Calculated properties

Sc$_{2}$GaAlO$_{6}$ (R3) by r2SCAN => B$_{0}$ 196 GPa
NbMoCu$_{3}$Al$_{3}$ (Pm), +1.5% shear strain between [100] and [010] by PBE => density of electronic states g(E) within roughly 0.4 eV on either side of the Fermi level 0.555 states/eV per atom, energy relative to the unstrained structure 1.138 meV atom⁻¹, shearing stress (τ) 1.672 GPa